First-principles data

At the PET-OMAD-S (machine-learned potential) level, AuAgBi4 in P4/mmm shows a formation enthalpy of 0.0 eV atom⁻¹.
At the r2SCAN level, Hf3Te in Pm-3n shows a formation enthalpy of -0.2 eV atom⁻¹.
According to r2SCAN, RhNiCuAl3 in P4mm has a formation enthalpy of -0.7 eV atom⁻¹.
At the vdW-DF level, NbMo5Ir2 in P-4m2 (remark: doubtful: it includes the strain energy of another functional's geometry) shows a formation enthalpy of -0.1 eV atom⁻¹.